4H-SiC(0001), with one H on each top Si atom, after adsorbing 1.0 O per nm², 0.98 nm² surface cell
functional: HSE06//r²SCAN+rVV10
remark: on the hexagonally stacked one of this polytype's two terraces; r2SCAN+rVV10 missed its lab check on level shifts
shift of the vacuum level from the unmodified surface (against the potential deep in the slab): -0.09 eV

interstitial Cl in amorphous InGaZnO4, at a site where it rests at charge -1 as a chloride ion, with Cl bonded to Zn at 2.35 Å, In at 2.49 Å, Fermi level at the conduction band minimum, against ½Cl2
functional: DD-PBE0
remark: a learned potential made the glass; not checked against measurements; one site in one model
formation energy (charge -1): -1.47 eV